First-principles data

barium iridium silicide (BaIr$_2$Si$_9$) [#15] was studied in r²SCAN, where its elastic constant C$_{46}$ equals -7.0 GPa. BaAg2InGe [Imm2] was studied in r²SCAN, where its absolute value of eQV_zz/h at the indium nucleus equals 114 MHz, its maximum indium nuclear quadrupole resonance (NQR) frequency equals 18.8 MHz, its V$_{zz}$ at the Ge nucleus equals 3.96 ×10²¹ V/m², its asymmetry parameter of the electric field gradient at Ge equals 0.38, its absolute value of eQV_zz/h at the germanium nucleus equals 18.8 MHz and its maximum germanium nuclear quadrupole resonance (NQR) frequency equals 3.09 MHz. Within HSE06, LiFr$_2$SbCl$_6$ [#225] is found to have a calculated smallest valence-to-conduction band separation at the same k-point of 4.14 eV, a calculated band gap with SOC of 3.55 eV and a calculated lowest direct energy gap with spin–orbit effects of 4.05 eV. Pd$_6$Ge$_2$Si [#189] was studied in r²SCAN, where its average volume per atom equals 14.7 Å^3/atom. cerium fluorosulfide [#129] was studied in r²SCAN, where its ⟨q$_{Bader}$⟩(Ce) equals 2.07 e, its ⟨q$_{Bader}$⟩(S) equals -1.24 e and its ⟨q$_{Bader}$⟩(F) equals -0.83 e. C$_7$H$_9$N [#15] was studied in r2SCAN+rVV10 shifted to the HSE06 gap, where its index of refraction at 589 nm along a principal axis tilted 11° from a equals 1.53, its b-axis refractive index at 589 nm equals 1.82 and its refractive index n for 589 nm light polarised at 49° to the c axis equals 1.91. Within r²SCAN, Mn$_3$Sr$_2$As$_2$O$_2$ [#139] is found to have a ⟨q$_{Bader}$⟩(Sr) of 1.51 e, a ⟨q$_{Bader}$⟩(Mn) of 0.94 e, a ⟨q$_{Bader}$⟩(As) of -1.50 e and a ⟨q$_{Bader}$⟩(O) of -1.43 e. potassium silver cobalt chloride (KAgCoCl$_5$) [#15] was studied in HSE06, where its largest sphere-integrated Co moment magnitude equals 2.59 μ_B, its largest sphere-integrated Ag moment magnitude equals 0.36 μ_B and its largest sphere-integrated Cl moment magnitude equals 0.13 μ_B.